Calculated properties

Within HSE06, La_Hf in m-hafnium dioxide (energetically preferred configuration in each charge state) (remark: not checked against measurements) is found to have a (1−/0) level relative to the valence band maximum of 0.75 eV, a d(ET − EV)/dp, 0/-1 level of 2 meV/GPa and a shift per unit pressure of the (0/-1) trap depth measured from the conduction band edge, EC − ET of -2 meV/GPa.
Within DD-r²SCAN, Pd_Si in β-trisilicon tetranitride (energetically preferred configuration in each charge state) (remark: the spin is unsure; not checked against measurements) is found to have a (1−/0) level relative to the valence band maximum of 1.82 eV, a d(ET − EV)/dp, 0/-1 level of 25 meV/GPa and a shift per unit pressure of the (0/-1) trap depth measured from the conduction band edge, EC − ET of -11 meV/GPa.
Within r²SCAN+rVV10 with HSE06 band edges, Cr_Mo in 3R-molybdenum(IV) sulfide (R3m) (remark: less sure for a partly filled d or f shell; this method missed its lab check) is found to have a (1−/0) level relative to the valence band maximum of 1.05 eV and a (1−/0) level's depth below the conduction band minimum of 0.38 eV.
Within DD-RSH-CAM, Ar_i in orthorhombic ZrO2 (zirconium oxide) (Pca21) (remark: the carriers may be the host's own; a lower state may be missing; a charge may not be stable; this method missed its lab check) is found to have a (1−/0) level relative to the valence band maximum of 5.37 eV, a (1−/0) level's depth below the conduction band minimum of 1.09 eV, a (2−/1−) level relative to the valence band maximum of 5.52 eV and a (2−/1−) level's depth below the conduction band minimum of 0.95 eV.
Within HSE06, Rh_Si in 4H-carborundum (P63mc) (at a hexagonal (h) Si lattice site, total spin moment 2 μB in the -1 charge state and 3 μB in the -2 charge state) is found to have a (2−/1−) level relative to the valence band maximum of 2.65 eV and a (2−/1−) level's depth below the conduction band minimum of 0.49 eV.